Computed values

HSE06 ΔSCF on r2SCAN geometries predicts that a Ga atom (neighbours O at 1.90, 1.92, 1.99 and 2.01 Å; H at 1.63 Å; nearest metal Ga at 2.84 Å; 1.63 Å from the defect) at interstitial H (charge -1; as H on metal; nearest metals Ga at 1.6 Å, Ga at 1.8 Å, Ga at 2.8 Å, In at 3.0 Å and Ga at 3.2 Å) in In-Ga-Zn oxide (amorphous, 1:2:1 metal atomic ratio) (remark: not checked against measurements; a learned potential made the glass; usually not the lowest form at this charge; without the cell's charged background, about 0.2 eV higher per unit of positive charge) has a core-electron binding energy shift ΔCEBE of Ga 2p from the Ga mean in the defect-free film of -0.68 eV. LAK ΔSCF on r2SCAN geometries predicts that a Ga atom (neighbours O at 1.83, 1.85 and 1.90 Å; H at 1.58 Å; nearest metal Ga at 3.01 Å; 1.58 Å from the defect) at an O vacancy holding two H (charge 0; as two H on metals; the missing O was bonded to 2 In and 2 Ga; nearest metals Ga at 2.0 Å, Ga at 2.0 Å, In at 2.6 Å, In at 2.6 Å and Ga at 3.5 Å) in amorphous In-Ga oxide (In:Ga = 2:1) (remark: not checked against measurements; a learned potential made the glass) has a core-electron binding energy shift ΔCEBE of Ga 2p from the Ga mean in the defect-free film of 0.21 eV. HSE06 ΔSCF on r2SCAN geometries gives an Al substitutional on Ga next to interstitial N in gallium(III) nitride (GaN) (charge +3, atom: Ga with 4 N at 1.87 to 2.34 Å, 2.8 Å from the defect) (remark: such values missed their lab check, which had only other elements) a Ga 2p core-level shift (CLS) referenced to the ideal bulk crystal of 1.98 eV. r2SCAN ΔSCF predicts that the nearest metal to an H on metal at an O vacancy holding one H (charge -1; with two electrons trapped on metals) in In-Ga-Zn oxide (amorphous, 4:2:3 metal atomic ratio) (remark: not checked against measurements; a learned potential made the glass; without the cell's charged background, about 0.2 eV higher per unit of positive charge; some sites may ionize in a larger cell; some sites include a lasting rearrangement of the glass; most sites are probably less stable than at charge +1) has a Ga 2p XPS binding-energy shift from the element's average in the defect-free film (mean over 8 Ga-occupied sites) of 0.05 eV, a Ga 2p binding energy minus its mean value in the defect-free film (minimum over 8 Ga sites) of -0.55 eV and a Ga 2p chemical shift with respect to the average Ga 2p binding energy in the defect-free film, highest of 8 sites where that atom is gallium of 0.26 eV. HSE06 ΔSCF gives a Ga atom (bonded to 2 N at 1.92 to 1.95 Å and 2 O at 1.93 to 1.97 Å; 1.8 Å from the defect's centre; 0.9 Å into the GaN from the interface at the Ga face (0001) of GaN) at an N vacancy (charge +3; 1.5 Å into the GaN from the interface at the Ga face (0001) of GaN) in a stack of Al2O3 on GaN(0001) (remark: atoms' shifts narrowly missed their lab check; one small model of the interface; the glass has partly ordered; includes a wider rearrangement of the stack; atoms move off their sites) a Ga 2p XPS peak shift towards higher binding energy from the mean peak position inside defect-free GaN of 1.96 eV. HSE06 ΔSCF on r2SCAN geometries gives a Ga atom (neighbours O at 1.75, 1.79 and 1.82 Å; nearest metal Ga at 2.84 Å; 2.15 Å from the defect) at an O vacancy (charge +2; the missing O was bonded to 2 Ga; nearest metals Ga at 2.2 Å, Ga at 2.7 Å, Ga at 2.9 Å, In at 3.4 Å and In at 3.5 Å) in amorphous In-Ga-O with In:Ga = 1:2 (remark: not checked against measurements; a learned potential made the glass; without the cell's charged background, about 0.2 eV higher per unit of positive charge) a core-electron binding energy shift ΔCEBE of Ga 2p from the Ga mean in the defect-free film of 1.15 eV. LAK ΔSCF on r2SCAN geometries predicts that a Ga atom (neighbours O at 1.85, 1.87 and 1.88 Å; H at 1.64 Å; nearest metal Zn at 2.96 Å; 1.64 Å from the defect) at an O vacancy holding one H (charge +1; as H on metal; the missing O was bonded to 1 Ga and 3 Zn; nearest metals Ga at 1.8 Å, Zn at 2.0 Å, Zn at 2.3 Å, Zn at 3.1 Å and Ga at 3.4 Å) in amorphous Ga-Zn-O with Ga:Zn = 1:2 (remark: not checked against measurements; a learned potential made the glass; includes a lasting rearrangement of the glass; without the cell's charged background, about 0.2 eV higher per unit of positive charge) has a core-electron binding energy shift ΔCEBE of Ga 2p from the Ga mean in the defect-free film of 0.59 eV. LAK ΔSCF on r2SCAN geometries gives a Ga atom (neighbours O at 1.85, 1.85, 2.03 and 2.13 Å; H at 1.64 Å; nearest metal In at 3.03 Å; 1.64 Å from the defect) at an O vacancy holding one H (charge +1; as H on metal; the missing O was bonded to 3 In and 1 Ga; nearest metals Ga at 1.8 Å, In at 2.2 Å, In at 2.5 Å, In at 2.8 Å and In at 3.6 Å) in In-Ga-Zn oxide (amorphous, 10:1:1 metal atomic ratio) (remark: not checked against measurements; a learned potential made the glass; the structure isn't a minimum in HSE06; without the cell's charged background, about 0.2 eV higher per unit of positive charge) a core-electron binding energy shift ΔCEBE of Ga 2p from the Ga mean in the defect-free film of 0.14 eV. LAK ΔSCF on r2SCAN geometries predicts that a Ga atom (neighbours O at 1.81, 1.86, 1.86 and 1.87 Å; nearest metal Zn at 2.73 Å) in amorphous Ga-Zn-O with Ga:Zn = 1:5 (no defects, quench #6) (remark: not checked against measurements; a learned potential made the glass) has a core-electron binding energy shift ΔCEBE of Ga 2p from the Ga mean in the defect-free film of 0.08 eV. r2SCAN ΔSCF predicts that a Ga atom (with a share of the trapped electrons; neighbours O at 1.87, 1.87 and 1.88 Å; nearest metal Ga at 2.44 Å; 1.56 Å from the defect) at an O vacancy (charge 0; the missing O was bonded to 2 Ga and 1 Zn; nearest metals Ga at 1.6 Å, Ga at 1.7 Å, Zn at 2.7 Å, Ga at 3.4 Å and Zn at 3.5 Å) in In-Ga-Zn oxide (amorphous, 2:3:1 metal atomic ratio) (remark: not checked against measurements; a learned potential made the glass) has a core-electron binding energy shift ΔCEBE of Ga 2p from the Ga mean in the defect-free film of -0.21 eV. PBEsol ΔSCF on HSE06 geometries predicts that a Ga atom (bonded to 4 O at 1.80 to 1.91 Å; 2.5 Å from the defect's centre; 0.5 Å into the amorphous In3GaZn2O8 from the interface) at an O vacancy with added F (charge +1; 1.8 Å into the amorphous Al2O3 from the interface) in a stack of amorphous Al2O3 on amorphous In3GaZn2O8 (remark: atoms' shifts narrowly missed their lab check; one small model of the interface; includes a wider rearrangement of the stack) has a Ga 2p core-level shift relative to the same atom in the defect-free structure of 0.28 eV, an initial-state contribution to the Ga 2p core-level shift relative to the same atom without the defect of 0.29 eV and a final-state (screening) contribution to the Ga 2p binding energy shift relative to the same atom in the defect-free structure of -0.01 eV. HSE06 ΔSCF on r2SCAN geometries gives a Ga atom (neighbours O at 1.84, 1.84 and 1.84 Å; H at 1.62 Å; nearest metal In at 2.98 Å; 1.59 Å from the defect) at an O vacancy holding one H (charge +1; as H on metal; the missing O was bonded to 1 In and 2 Ga; nearest metals Ga at 1.6 Å, In at 2.3 Å, Ga at 2.7 Å, Ga at 2.9 Å and Ga at 3.2 Å) in amorphous In-Ga-O with In:Ga = 1:5 (remark: not checked against measurements; a learned potential made the glass; includes a lasting rearrangement of the glass; without the cell's charged background, about 0.2 eV higher per unit of positive charge) a core-electron binding energy shift ΔCEBE of Ga 2p from the Ga mean in the defect-free film of 0.34 eV.